Computed values

- monoclinic Mg1 Mn1 O12 P4 (space group C2/c), at T = 300 K: r2SCAN+U upper cut-off frequency enclosing 50% of the integrated spectral thermal conductivity κ(ω) 58 1/cm, upper cut-off frequency enclosing 90% of the integrated spectral thermal conductivity κ(ω) 256 1/cm
- trigonal C1 Nb2 (space group P-3m1), at T = 600 K: DFT-r2SCAN upper cut-off frequency enclosing 50% of the integrated spectral thermal conductivity κ(ω) 162 1/cm, upper cut-off frequency enclosing 90% of the integrated spectral thermal conductivity κ(ω) 223 1/cm